DFT results

α-quartz SiO2 (P3221), Ge on Si's site next to a vacancy of O, net spin 0 μB at charge 0 and 1 μB at charge -1
functional: r2SCAN
remark: the same atoms are lower as another defect
ΔQ (0/-1): 5.92 amu^½ Å
largest atomic displacement between the 0 and -1 charge states: 0.50 Å

HfSiO4 (amorphous), reaction Si-O + NH3 → Si-NH2 + H-O of one molecule with one Si-O bond, at a representative 1.59 Å Si–O bond, attacked Si coordinated by 4 O, leaving O by 1 Si and 1 Hf, Si–O–Hf angle 157°
functional: PBE0-D3(BJ) on r²SCAN+rVV10 geometries
remark: not checked against measurements; a learned potential made the glass; other bonds change too; the search is unsure in glasses with a metal
E(pre-reaction complex) − E(empty glass) − E(free molecule): -1.76 eV

the reaction Cu(hfac)(vtms)* → Cu(vtms)* + hfac* on Al-terminated θ-CuAl2(001) precovered with 1.6 CH3CH(CH2)CH3 per nm², 1.83 nm² cell, hfac: hexafluoroacetylacetonate, vtms: vinyltrimethylsilane, SiC5H12
functional: RPBE//rev-vdW-DF2
remark: the layer has a lower arrangement that the search missed; the clean surface's value is doubtful
TS energy shift, covered minus clean surface, gas-referenced: 0.46 eV

2H-MoTe2 (P63/mmc) with Os on 4.17% of the Mo sites (5.4×10²⁰ cm⁻³), bulk layered crystal, periodic array of neutral dopants, at the undoped r2SCAN+rVV10 lattice, site symmetry mm2, no spin-orbit coupling
functional: LAK on r²SCAN+rVV10 geometries
remark: not checked against measurements; one dopant per cell can't show mixed charge states
free carriers per dopant in the host bands: 0.00

Al8SbAs7 (F-43m), La on Al's site, an ordered alloy, on the 16e site with 4 As neighbours at a mean 2.48 Å
functional: r2SCAN
nearest-neighbor La-As distance (charge state 0): 2.81 Å
magnitude of the La displacement from its lattice site for defect charge 0: 0.84 Å

aqueous cleavage of the Si-N bond of SiCl(OH)2-NHSiH3 (a cluster model of nitride with leftover Cl) by HF2⁻ with NH4⁺, 3 more waters included explicitly, 1 mol dm⁻³ etchant with its components already associated, proceeds associatively
functional: ωB97M-V/SMD//B3LYP-D4
remark: this method missed its lab check; ωB97M-V's Si-N barriers are far below those from measured etch rates
ΔG‡(25 °C, largest rise from reactants or any earlier minimum): 38.6 kJ mol⁻¹
log10(k_Eyring/s⁻¹) per bond at 25 °C with 1 mol/L pre-associated etchant: 6.0

*MoOCl3 → *MoCl3 + *O on NH*-precovered Mo(110), 10.7 NH* nm⁻², slab area 1.12 × 10⁻¹⁴ cm² per cell
functional: harmonic transition-state theory on optB88-vdW//rev-vdW-DF2
remark: the same calculation in rev-vdW-DF2 missed its lab check on clean surfaces' barriers; the layer rearranges into a higher form than its reference, and a lower one may exist; it may split as it lands; may be too fast, as any rise to the separated fragments isn't counted; further bonds break past the saddle
log₁₀ of the forward rate constant kf (s⁻¹) at 200 °C: -0.1
log₁₀ of the forward rate constant kf (s⁻¹) at 300 °C: 2.2
log₁₀ of the forward rate constant kf (s⁻¹) at 400 °C: 3.7

tantalum disilicide (#180), oxygen trapped by the silicon vacancy
functional: r²SCAN+rVV10 on rescaled r²SCAN geometries
remark: not checked against measurements
log₁₀(N_vac/N_host) for a trapped O fraction of 0.5 at T = 100 °C: -23.7
log₁₀(N_vac/N_host) for a trapped O fraction of 0.5 at T = 400 °C: -13.3
log₁₀(N_vac/N_host) for a trapped O fraction of 0.5 at T = 800 °C: -8.5